Task: estimate the HSE06 hybrid DFT result for GaAuPdBa (space group R3m).
Answer: formation energy -0.70 eV per atom

Q: What does DFT-LDA give for TiPdAu6 (space group C2/m) (remark: doubtful: it includes the strain energy of another functional's geometry)?
A: The formation energy is -0.19 eV per atom.

Task: estimate the HSE06 hybrid DFT result for Li₄CoY₅ (space group P4/mmm) (remark: doubtful: it includes the strain energy of another functional's geometry).
Answer: formation energy 0.01 eV per atom

Q: What does LAK give for CdCsH₃ (space group Pm3̄m)?
A: The formation energy is -0.12 eV per atom.

Q: What does DFT (PBE) give for Mn₂CrHf₃Si₆ (space group Immm)?
A: The formation energy is -0.64 eV per atom.

Task: estimate the DFT-LDA result for C₅H₄P₂O₃Se₂ (space group P1̄) (remark: doubtful: it includes the strain energy of another functional's geometry).
Answer: formation energy -0.12 eV per atom

Q: What does PET-MAD-S 1.6+D3(BJ) (machine-learned potential) give for RbAgF6 (space group R-3)?
A: The formation energy is -1.49 eV per atom.

Task: estimate the DFT (PBEsol) result for Zn₂AuPd₅Ca₈ (space group Fmm2) (Fmm2 configuration, 17% heteroatomic pairs).
Answer: formation energy -0.58 eV per atom